Computed values

## ScHSSe (Cmc2_1, orthorhombic), +2% biaxial strain in the (010) plane
LDA results
computed band-gap energy: 0.92 eV

## C6F8O4 (P-1, triclinic), at 3 GPa
HSE06+D3 results
computed band-gap energy: 4.39 eV

## MnFePtNi (Pmmm), at 1.5 GPa
PBEsol results
average volume per atom: 12.2 A^3/atom

## Pb2Si7C (R3m, rhombohedral)
PET-OMat-S (machine-learned potential) results
formation energy per atom: 0.39 eV atom⁻¹

## Ag5ZrSc4 (P4/mmm, tetragonal)
HSE12s results
average volume per atom: 20.4 A^3/atom

## Ga4BPAs4 (Imm2), +1% biaxial strain in the (100) plane
PBEsol results
strain energy: 2.219 meV atom⁻¹
mean biaxial stress (tension positive): 1.755 GPa

## Au5PtCoFe (Pmm2, orthorhombic)
EAM (force field) results
remark: without LO-TO splitting
highest-frequency Γ mode without LO–TO splitting: 189 cm-1

## In2CaPo4 (I422, tetragonal)
r2SCAN results
average volume per atom: 37.1 A^3/atom

## TiWCSi (R3m)
r2SCAN results
length of lattice vector a: 3.074 Å
c-axis length: 19.16 Å
calculated density: 8.634 g/cm³
average nearest-neighbor distance ⟨d_NN⟩: 2.244 Å
minimum distance from Ti to its nearest neighbors: 2.098 Å
maximum distance from Ti to its first-shell neighbors: 2.098 Å

## AlLiSe2 (Aem2, orthorhombic)
HSE06 results
strong-absorption edge at α = 10 × 10⁴ cm⁻¹: 4.506 eV
spectral reflectance at 589 nm: 14.84 %
n(589 nm): 2.253
extinction coefficient κ (λ = 589 nm): 0.000
n(193 nm): 2.784
extinction coefficient κ (λ = 193 nm): 1.384

## RuAgF6 (P-31c)
r2SCAN results
formation energy per atom: -1.85 eV atom⁻¹

## ZnAu2Sc (Fm-3m, cubic)
PBEsol results
length of lattice vector a: 6.477 Å
calculated density: 12.33 g/cm³
average nearest-neighbor distance ⟨d_NN⟩: 2.804 Å

## Cu3Nb4 (I4/mmm, tetragonal)
SOGGA results
density of electronic states g(E) within roughly 0.2 eV on either side of the Fermi level: 0.891 states/eV per atom

## In4Ni2LuY (Amm2, orthorhombic)
PBEsol+DMFT results
highest long-lived on-site d-electron moment in the paramagnetic (PM) phase: 0.030 μ_B
max. d-shell μ_inst: 0.983 μ_B
QP mass enhancement: 1.082

## Al3Ni2CoZr2Hf (Amm2, orthorhombic), +1% biaxial strain in the (001) plane
PBEsol+DMFT results
highest long-lived on-site d-electron moment in the paramagnetic (PM) phase: 0.126 μ_B
max. d-shell μ_inst: 1.356 μ_B
QP mass enhancement: 1.122

## Ag4Ca3Sr (P3m1, trigonal)
PET-OMat-S (machine-learned potential) results
formation energy per atom: -0.20 eV atom⁻¹

## Cr2Ti2N3 (I4/mmm, tetragonal), +2.25% shear strain between [110] and [001]
PBEsol results
density of electronic states g(E) within roughly 0.2 eV on either side of the Fermi level: 0.582 states/eV per atom
strain energy: 2.054 meV atom⁻¹
stress in shear: 3.120 GPa

## C18H14O2Se2 (P-1, triclinic)
rVV10 results
VRH shear modulus G: 4.83 GPa
aggregate Young's modulus Y (VRH): 13.08 GPa
ν_H: 0.354

## NiRuF6 (P312)
LDA+U results
net magnetization: 0.50 μB per atom

## Mn2GeAl (P4/mmm, tetragonal)
HSE06 results
net magnetization: 1.52 μB per atom

## HP1-SiS2, +3.6% shear strain between [010] and [100]
r²SCAN+rVV10 results
computed minimum direct energy gap: 3.777 eV

## CrTi3N4 (R-3m, rhombohedral)
SevenNet-0 (machine-learned potential) results
average volume per atom: 9.6 A^3/atom

## NbZr5C5 (C2/m, monoclinic), +1.5% uniaxial strain along [001]
PET-OMAD-S (machine-learned potential) results
average volume per atom: 13.6 A^3/atom

## NiHfSi3 (Cmmm, orthorhombic)
r2SCAN results
formation energy per atom: -0.54 eV atom⁻¹